Sc2Fe3Si (P63/mmc): theory against experiment

Lattice constant a: calculated: DFT-PBEsol 4.905 Å; DFT-PBE 4.986 Å; DFT-r2SCAN 5.002 Å | experiment: 4.962 Å (Mg2Cu3Si type, X-ray diffraction)
Lattice constant c: calculated: DFT-PBE 7.877 Å; DFT-PBEsol 7.791 Å; DFT-r2SCAN 8.06 Å | experiment: 8.079 Å (Mg2Cu3Si type, X-ray diffraction)